At the r2SCAN+rVV10 level, a threefold-coordinated Ga atom with one dangling bond and three N neighbours, near the interface between Si3N4 and the polar faces of GaN (0.6 Å into the GaN from interface 1, the Ga face, (0001), of GaN against Si3N4, total charge 0, reaction: Ga-H + H′2 → Ga-H′ + HH′) (remark: one path at one site in one model; not checked against measurements) shows an activation energy of the forward reaction of 1.17 eV, an Ea,rev of 1.17 eV and a reaction energy of 0.00 eV.
At the r2SCAN on r2SCAN+rVV10 geometries level, a Co atom (bonded to 3 C and N, and to Si and Ni of the surface) of intact adsorbed Co(CO)3(NO) on bare Pnma-NiSi(010) (shortest cell edge along b) (adsorbed at an areal density of 0.89/nm²) (remark: the thin slab distorts; the surface is metastable, as it has a lower form; partly dissociated, with a bond stretched by over 18%; a bond of the surface opens) shows a net Bader charge of the cobalt atom in the ground state of 0.52 e, a Q_Bader of Co (final state, incl. core-hole charge) of 0.37 e and a ΔN_Bader of the adsorbate (core-hole state minus ground state, overestimates charge transfer) of 0.94.